First-principles data

Compound & Symmetry & Theory & Remark & Result \\
\hline
GaAl$_6$As$_7$ & I$\bar{4}$m2 & PBEsol & doubtful & average electron effective mass 0.33 m0 \\
Pt$_8$In$_2$As & P4/mmm & PET-OMAD-S (machine-learned potential) & - & E$_{form}$ -0.3 eV atom⁻¹ \\